First-principles data

According to rev-vdW-DF2, Ge$_\text{In}$ in Ag1 Hf1 In1 S4 [Imma] (1 in 4) has a substitution energy of 1.0 eV.
At the HSE06+D3(BJ) level, Si$_\text{Ge}$ in germanium disulfide [P4$_2$/nmc] (1 in 8) shows a substitution energy of -0.9 eV.
According to PET-OMat-S (machine-learned potential), Fe$_\text{Ta}$ in a sheet of Hf1 S3 Se1 Ta1 (1 in 6) has a substitution energy of 1.9 eV.
According to DFT-r2SCAN, La$_\text{Ca}$ (next to 6 As and 6 Cu) in As4 Ca3 Cu2 Ni2 [P$\bar{3}$m1] (1 in 9) has a substitution energy of -0.4 eV.
At the DFT-r2SCAN level, Te substituting for Sb in Ba4SbBiO [I4mm] (1 in 5) (remark: doubtful) shows a substitution energy of -0.5 eV.
According to r2SCAN+SOC, Sb$_\text{Bi}$ in Bi2 Cu1 Pd9 [P4/mmm] (1 in 4) has a substitution energy of -0.8 eV.
At the DFT-HSE06 level, Li$_\text{Ge}$ in tungsten digermanide [I4/mmm] (1 in 18) (remark: doubtful: it includes the strain energy of another functional's geometry) shows a substitution energy of 0.2 eV.
According to DFT-HSE06, Cu$_\text{Au}$ in Au1 Pd3 Te8 [C2/m] (1 in 4) has a substitution energy of 0.0 eV.
According to PET-OMat-S (machine-learned potential), S$_\text{Se}$ in In2 Se1 Te1 [R$\bar{3}$m] (1 in 7) has a substitution energy of 0.1 eV.
At the DFT-HSE06 level, Ga$_\text{B}$ in B2 Rh5 Sc2 Si1 [P4/mbm] (1 in 8) shows a substitution energy of 1.0 eV.
According to DFT-HSE06, Mo$_\text{W}$ (site 1 of 4) in S1 Te7 W4 [P1] (1 in 8) (remark: doubtful: it includes the strain energy of another functional's geometry) has a substitution energy of -0.6 eV.
According to DFT-PBEsol, Ge substituting for Al in Nb6PtAl [Pm-3] (1 in 4) has a substitution energy of -0.3 eV.